(Al,Ge):HfO$_{2}$, tetragonal P42/nmc, 12.5% Al plus 6.25% Ge cation-site substitution with compensating vacancies on 3.12% of O sites, stress-free, Hf$_{26}$Al$_{4}$Ge$_{2}$O$_{62}$ SQS supercell, one configuration by r2SCAN (remark: not checked against measurements; the tetragonal cell is distorted, and is tetragonal only on average) -> direction-averaged optical permittivity 4.44
single gas-phase pair of neutral V and Tc atoms, lowest electronic state found, head-on collision, vs. center-of-mass energy by scalar-relativistic ωB97M-V (remark: not checked against measurements) -> distance of closest approach r$_{0}$ at E = 1 eV 1.499 angstrom, distance of closest approach r$_{0}$ at E = 3 eV 1.446 angstrom, distance of closest approach r$_{0}$ at E = 10 eV 1.339 angstrom, distance of closest approach r$_{0}$ at E = 30 eV 1.192 angstrom, distance of closest approach r$_{0}$ at E = 100 eV 0.988 angstrom, distance of closest approach r$_{0}$ at E = 300 eV 0.794 angstrom
an O vacancy near the interface of amorphous HfO2 on amorphous SiO2, 0.3 Å into the amorphous HfO2 from interface 1, at a site bonded to 1 Hf + 1 Si by TASK (remark: one site in one model; a metastable level in HSE06; the same calculation in HSE06 missed its lab check) -> thermodynamic charge-state transition energy (+1/0) measured from the valence band top of amorphous HfO$_{2}$ 1.93 eV
F_O in amorphous In-Ga oxide (In:Ga = 1:2), site: O, original coordination: 4 Ga (1.88, 1.94, 2.03, 2.07 Å) by HISS (remark: a learned potential made the glass; not checked against measurements; one site in one model; includes a lasting rearrangement of the glass) -> transition level (+1/-1) below E$_{c}$ -0.29 eV
rutile TiO$_{2}$ with 2 Sc_Ti and 1 V_O per 12-f.u. cell, zero-stress geometry in Pm, lowest-energy atomic arrangement found, directions of the perfect rutile cell, taking a ≤ b by PBEsol on r2SCAN+rVV10 geometries (remark: not checked against measurements; the rutile cell can't hold a distortion that may lower it) -> average Born effective charge of O along the a axis -2.81 e, mean oxygen dynamical effective charge along the b axis -2.81 e, mean oxygen Born dynamical charge along c -3.27 e
gas-phase dissociative ionization e⁻ + ZrCp(NMe2)3 → Zr(NMe2)3⁺ + Cp + 2 e⁻ by PBE0-D3(BJ)//ωB97X-D3(BJ) (remark: not checked against measurements) -> minimum energy thermochemically required for the reaction at 0 K 9.15 eV
amorphous In-Zn oxide (In:Zn = 1:3), Zn atom (bonded to 4 O; 2.95 Å from the defect) at an O vacancy holding one H (charge -1; as H on metal; the missing O was bonded to 4 Zn; nearest metals Zn at 1.3 Å, Zn at 1.7 Å, Zn at 1.7 Å, Zn at 2.8 Å and In at 3.3 Å) by HSE06 on r2SCAN geometries (remark: such values missed their lab check; a learned potential made the glass; it may ionize in a larger cell; metals trap two of the electrons, and in HSE06 such forms are almost never as stable as charge +1; includes a lasting rearrangement of the glass; the sign means little, as η is near 1) -> ⁶⁷Zn quadrupolar coupling constant C_Q -10.6 MHz
the aqueous conversion of [Ti(C6H5O)(OH)3(H2O)] (distorted trigonal bipyramidal, singlet, ligand bound by 1 phenolic O) to [Ti(C6H5O)(OH)3] (tetrahedral, singlet, ligand bound by 1 phenolic O), balanced by liquid water; ligand, in any protonation state: phenolate by PBE0-D3(BJ)/SMD//B3LYP-D4 with no outer waters (remark: not checked against measurements) -> change in standard Gibbs free energy at 25 °C -9.0 kJ/mol
gas-phase dissociation SiHMe2Cl → SiHMeCl + CH3 by ωB97M-V//ωB97X-D3(BJ) (remark: not checked against measurements) -> BDE(0 K) 4.00 eV
the gas-phase reaction VCl3(hmds) → VCl3 + hmds, hmds: bis(trimethylsilyl)amido by a collision-limit estimate on ωB97M(2)//PBE0-D3(BJ) (remark: not checked against measurements) -> upper bound on log10(k∞/s⁻¹) at 200 °C -17.1, upper bound on log10(k∞/s⁻¹) at 300 °C -10.5, upper bound on log10(k∞/s⁻¹) at 400 °C -5.8
orthorhombic Ag$_{2}$La [Imma], r2SCAN-optimized geometry with lattice parameters a < b < c by PBEsol -> ρλ along the a axis at constant λ 13.3 ×10⁻¹⁶ Ω m², ρ₀λ product along b (constant mean free path approximation) 17.7 ×10⁻¹⁶ Ω m², (ρ₀λ)_c, constant mean free path 14.6 ×10⁻¹⁶ Ω m², ratio λ/⟨σ⟩ of mean free path to direction-averaged conductivity (constant λ) 15.0 ×10⁻¹⁶ Ω m²
O interstitial in amorphous In-Ga-Zn-O (In:Ga:Zn = 4:2:3), at a site where it rests at charge 0 as a peroxide ion, with O bonded to Ga at 1.96 Å, In at 2.19 Å, and O bonded to In at 2.09 Å, Zn at 2.19 Å, In at 2.64 Å by DD-PBE0 (remark: a learned potential made the glass; not checked against measurements, and a related check on crystals missed; a single hole may be bound too weakly; one site in one model; includes a lasting rearrangement of the glass) -> acceptor level (0/-1) below E$_{c}$ 1.35 eV, double acceptor level (-1/-2) below E$_{c}$ 1.45 eV, acceptor level (0/-1) above E$_{v}$ 1.87 eV, double acceptor level (-1/-2) above E$_{v}$ 1.77 eV
Co at the Σ5 (001) twist GB in fcc Cu, solute concentration at the boundary of 1 atom/0.64 nm² by RPBE (remark: only its sign in r2SCAN was checked against measurements) -> Rice-Wang ΔW$_{sep}$ per solute, no solute migration to a better surface site after cleavage (< 0 embrittling) 0.22 eV
gaseous MoCp2H2, name: bis(cyclopentadienyl)dihydridomolybdenum by ωB97M-V without VV10//ωB97X-D3(BJ) (remark: not checked against measurements) -> isotropic static electronic polarizability 20.5 Å^3
orthorhombic Zn$_{5}$Rh$_{8}$B$_{4}$ [Cmmm], relaxed using the r2SCAN functional, c the shortest axis and b the longest by r2SCAN + SOC -> Fermi velocity averaged over the Fermi surface 5.79 ×10⁵ m/s
amorphous Si$_{36}$N$_{22}$C$_{28}$H$_{54}$ (SiCN:H, [H] = 39 at.%), reaction Si-H + HCl → Si-Cl + H2 of one molecule with one Si-H bond, single site chosen for low TS energy, bond length: 1.5 Å, attacked Si coordination: 1 H + 2 N + 1 C, leaving H coordination: 1 Si by PBE0-D3(BJ) on r2SCAN+rVV10 geometries (remark: not checked against measurements; the glass is a bond-switching model) -> energy of the unreacted molecule adjacent to the bond vs. the isolated molecule and guest-free glass 0.26 eV
MgO, Ag replacing Mg (Ag$_{Mg}$), net charge -1 per defect, number density 1 x 10^20/cm^3, scattering by free charge carriers excluded by PBEsol (partly with r2SCAN force constants) + T-matrix and Boltzmann transport (remark: the same calculation in r2SCAN missed its lab check on dopants that give free carriers) -> average phonon-defect scattering rate at 2 THz due to the mass difference only 1.8 ns⁻¹, average phonon-defect scattering rate at 3 THz due to the mass difference only 22 ns⁻¹, average phonon-defect scattering rate at 4 THz due to the mass difference only 280 ns⁻¹, average phonon-defect scattering rate at 6 THz due to the mass difference only 72 ns⁻¹, average phonon-defect scattering rate at 8 THz due to the mass difference only 27 ns⁻¹, average phonon-defect scattering rate at 12 THz due to the mass difference only 19 ns⁻¹
gas-phase ion-pair formation e⁻ + SiH(OEt) → Si(OEt)⁺ + H⁻ + e⁻ by B2GP-PLYP-D3(BJ)//ωB97X-D3(BJ) (remark: not checked against measurements) -> minimum energy thermochemically required for the reaction at 0 K 8.60 eV
the gas-phase reaction CoCl2 + SiH4 → CoHCl + SiH3Cl by PBE0-D3(BJ) (remark: not checked against measurements) -> reaction enthalpy change, ΔH$_{rxn}$ (298 K) 70.4 kJ/mol, ΔS$_{rxn}$ at 298 K and 1 bar 18 J/(mol K)
Li2Sb [P-62c], r2SCAN structure by HSE06 + Boltzmann transport with a constant mean free path (remark: not checked against measurements; this method found a gap on its coarse mesh, which may be false) -> transverse ordinary magnetoresistance Δρ/ρ$_{0}$ (three-axis mean, B × mean free path = 100 T·nm) 0.63 %, transverse ordinary magnetoresistance Δρ/ρ$_{0}$ (three-axis mean, B × mean free path = 1000 T·nm) 31 %, longitudinal orbital MR ratio [ρ(B) − ρ(0)]/ρ(0) at Bℓ = 100 T nm, three-axis mean 0.47 %, longitudinal orbital MR ratio [ρ(B) − ρ(0)]/ρ(0) at Bℓ = 1000 T nm, three-axis mean 21 %
chlorinated m-HfO$_{2}$(-111), Cl areal density 9.2 × 10¹⁴ cm⁻², reaction Hf(PEt3)2* + 4 Cl* → Hf vacancy + HfCl4(PEt3)2(g) at a top Hf atom (originally bonded to 4 O and 3 Cl), 1.31 nm² supercell by r2SCAN+rVV10 (remark: not checked against measurements; crowded by its periodic images; includes the strain of a crowded layer; may include a rearrangement of the surface) -> desorption energy of the etching product 2.16 eV
(Y,Si):ZrO$_{2}$, tetragonal P42/nmc, 6.25% Y plus 3.12% Si cation-site substitution with compensating vacancies on 1.56% of O sites, stress-free, Zr$_{29}$Y$_{2}$SiO$_{63}$ SQS supercell, one configuration by PBEsol (remark: the same calculation in r2SCAN+rVV10 missed its lab check) -> total energy difference with respect to the polar Pca2_1 polymorph -28.3 meV per formula unit
dissociation of adsorbed CH$_{3}$CH$_{2}$CH$_{2}$ into adsorbed CH$_{3}$CH$_{2}$CH and H on Ni(111) by RPBE//rev-vdW-DF2 (remark: not checked against measurements) -> surface reaction energy ΔE, each adsorbate in its own cell -0.31 eV
gas-phase oxidative addition RhCp + HI → RhHCpI by ωB97X-D3(BJ) -> Hirshfeld charge of the rhodium atom in the product 0.26 e